Computed values

ωB97M-V//ωB97X-D3(BJ) gives the gas-phase dissociation InMe2Ph⁺ → InMe2⁺ + Ph (remark: not checked against measurements) a dissociation energy D_0 of 0.96 eV.

ωB97M-V//ωB97X-D3(BJ) gives cleavage of free Ru(CO)4(N2)⁺ into Ru(CO)3(N2) and CO with the charge remaining on Ru(CO)3(N2) (remark: not checked against measurements; far from the other functionals) a dissociation energy D_0 of 1.02 eV.

ωB97M-V//ωB97X-D3(BJ) gives the gas-phase dissociation nacnac⁺ (rearranged) → CH3NC(CH3)CHCCH3 + NMe⁺ (rearranged) (parent molecule: the neutral radical of the N,N'-dimethyl-2,4-pentanediiminato ligand) (remark: not checked against measurements) a dissociation energy D_0 of 7.31 eV.

ωB97M-V//ωB97X-D3(BJ) predicts that the gas-phase dissociation GeF4(PH3)⁺ (in loosely held pieces) → GeF4⁺ + PH3 (remark: not checked against measurements) has a dissociation energy D_0 of 5.12 eV.

ωB97M-V//ωB97X-D3(BJ) predicts that the unimolecular decomposition of the free CuFCl cation to F + CuCl⁺ (remark: not checked against measurements; a ground state's spin is unsure) has a dissociation energy D_0 of 1.71 eV.

ωB97M-V//ωB97X-D3(BJ) predicts that F⁻ formation from gas-phase ZrF4(C2H4)⁻ by neutral loss of ZrF3(C2H4) (remark: not checked against measurements) has a dissociation energy D_0 of 3.84 eV.

ωB97M-V//ωB97X-D3(BJ) predicts that the gas-phase dissociation HfEt(NMe2)3⁻ → Hf(NMe2)3 + C2H5⁻ (remark: not checked against measurements; the ion is at best metastable) has a dissociation energy D_0 of 2.83 eV.

ωB97M-V//ωB97X-D3(BJ) gives the SOBr⁻ + Br dissociation channel of isolated SOBr2⁻ (remark: not checked against measurements; a ground state's spin is unsure) a dissociation energy D_0 of 2.15 eV.

ωB97M-V//ωB97X-D3(BJ) gives the InCl(OH)⁻ + Cl dissociation channel of isolated InCl2(OH)⁻ (remark: not checked against measurements) a dissociation energy D_0 of 2.88 eV.

ωB97M-V//ωB97X-D3(BJ) predicts that the gas-phase dissociation ScEtCl2⁻ (rearranged) → ScEtCl + Cl⁻ (remark: not checked against measurements) has a dissociation energy D_0 of 3.01 eV.

ωB97M-V//ωB97X-D3(BJ) gives the gas-phase dissociation SeCl(NMe2)⁺ → Se(NMe2) + Cl⁺ (remark: not checked against measurements) a dissociation energy D_0 of 7.39 eV.

ωB97M-V//ωB97X-D3(BJ) predicts that the gas-phase dissociation NEt2⁻ → CH3CH2NCH2 + CH3⁻ (parent molecule: diethylaminyl radical) (remark: not checked against measurements) has a dissociation energy D_0 of 1.64 eV.